Task: estimate the RPBE ΔSCF on r2SCAN+rVV10 geometries result for a surface Al atom (bonded to 6 Ru and Al, and to O of the adsorbate; 0.1 Å above the adsorbate-free surface's top heavy atom) beside reacted NO (split into N (on Al and Ru) and O (on Al and Ru)) on clean RuAl(110) slab (adsorbed at an areal density of 1.00/nm²) (remark: its lab check passed, but had no case like this; other products may be lower).
Answer: ΔBE(Al 2p3/2) vs. the substrate peak 0.46 eV

Q: What does HSE06 ΔSCF on r2SCAN+rVV10 geometries give for a surface Al atom (bonded to 5 O; 0.7 Å below the adsorbate-free surface's top heavy atom) beside reacted SiH2 (split into Si (on O) and 2 × H (on Al)) on clean α-Al2O3(0001) (adsorbed at an areal density of 0.73/nm²) (remark: its lab check passed, but had no case like this; other products may be lower)?
A: The ΔBE(Al 2p3/2) vs. the substrate peak is 0.11 eV.

Q: What does PBEsol ΔSCF on r2SCAN+rVV10 geometries give for a surface Al atom (bonded to 6 Ni and 4 Al, and to O of the adsorbate; level with the adsorbate-free surface's top heavy atom; one of 2 alike) beside intact adsorbed acetone on clean NiAl(110) slab (adsorbed at an areal density of 1.08/nm²) (remark: its lab check passed, but had no case like this)?
A: The ΔBE(Al 2p3/2) vs. the substrate peak is 0.42 eV.

Q: What does RPBE ΔSCF on r2SCAN+rVV10 geometries give for an Al atom (bonded to O and 2 C, and to O of the surface) of intact adsorbed AlMe2(OiPr) on Ir(111) with a quarter monolayer of O adsorbed at fcc hollows in a (2×2) pattern (adsorbed at an areal density of 0.98/nm²) (remark: not checked against measurements; at best metastable, as a reacted form is lower)?
A: The core-level Al 2p3/2 binding-energy shift (relative to Al bonded to O and 2 C in gaseous AlMe2(OiPr), after adding the adsorbate-free surface's work function) is -1.41 eV.

Task: estimate the PBEsol ΔSCF on r2SCAN+rVV10 geometries result for an Al atom (bonded to 3 N, and to O of the surface) of intact adsorbed Al(NMe2)3 on a-SiO2 with OH coverage of 4.1 nm⁻² (adsorbed at an areal density of 0.69/nm²) (remark: not checked against measurements; one small patch, and a learned potential made the glass; the surface is metastable, as it has a lower form; at best metastable, as a reacted form is lower).
Answer: core-level Al 2p3/2 binding-energy shift (relative to Al bonded to 3 N in gaseous Al(NMe2)3) 0.64 eV

Task: estimate the PBEsol ΔSCF on r2SCAN+rVV10 geometries result for a surface Al atom (bonded to 3 N, and to F of the adsorbate; 0.1 Å above the adsorbate-free surface's top heavy atom; Al-N 1.88 to 1.95 Å, Al-adsorbate F 1.66 Å; one of 2 alike) beside reacted WF6 (split into F4W (on Al and N) and 2 × F (on Al)) on bare AlN(10-10) (coverage 1.08 per nm²) (remark: its lab check passed, but had no case like this; other products may be lower).
Answer: ΔBE(Al 2p3/2) vs. the substrate peak 0.57 eV

Q: What does RPBE ΔSCF on r2SCAN+rVV10 geometries give for an Al atom (in C4H10Al; bonded to 2 C, and to 4 Mo of the surface) of reacted AlEt3 (split into C4H10Al (on Mo) and C2H5 (on Mo)) on bare Mo(110) (coverage 0.89 per nm²) (remark: not checked against measurements; other products may be lower)?
A: The core-level Al 2p3/2 binding-energy shift (relative to Al bonded to 3 C in gaseous AlEt3, after adding the adsorbate-free surface's work function) is -2.20 eV.

Q: What does PBEsol ΔSCF on r2SCAN+rVV10 geometries give for an Al atom (in C4H10AlO; bonded to O and C, and to Si of the surface) of reacted AlMe2(OiPr) (split into C4H10AlO (on Si) and CH3 (on Si)) on pristine p(2×2)-reconstructed Si(100) with buckled dimers (adsorbed at an areal density of 0.85/nm²) (remark: not checked against measurements; other products may be lower)?
A: The ΔEb(Al 2p3/2) relative to the Al site with bonds to O and 2 C in an isolated Me2Al(OiPr) molecule is -0.31 eV.